Crystal; System; Theory; Remark; Solute binding energy relative to a substitutional site in bulk Rh, negative if bound [eV]
Co at the Rh Σ11 (113) symmetric tilt GB with [1-10] tilt axis (fcc); X_Rh substitutional at the GB, distance to GB plane 1.3 Å, one X atom per 0.84 nm²; r²SCAN; this method missed its lab check; -0.09